First-principles data

SOGGA gives rhombohedral ScFe6Ge4 (#166) (120° magnetic order) an electronic DOS in a window of about ±0.4 eV centered on the Fermi energy of 1.255 states/eV per atom, a maximum spin magnetic moment on a single atom of 1.450 μ_B and a relative energy ΔE (FM start = 0) of 165.3 meV per Fe atom.